DFT results

When trigonal RbZnCoH6 [P312] is calculated with LDA, the elastic tensor component C13 is 20.74 GPa, the elastic tensor component C33 is 65.60 GPa, the elastic tensor component C44 is 10.45 GPa, the νH is 0.317, the isotropic aggregate VP is 4.367 km/s and the transverse elastic wave velocity in the polycrystal is 2.263 km/s.

When NbPtPb [P-62m] is calculated with r2SCAN, the density of states within about 0.2 eV of the Fermi energy is 0.999 states/eV per atom.

We ran PBEsol on hexagonal CsYbSe2 [P6_3/mmc] (remark: 4f levels left out) and found that its hole effective mass mh* harmonically averaged over directions is 0.497 m0.

When monoclinic MoCo2PtSi5 [Cm] (fixed MoCo2NiSi5 cell) is calculated with LDA, the density of states within about 0.2 eV of the Fermi energy is 0.082 states/eV per atom.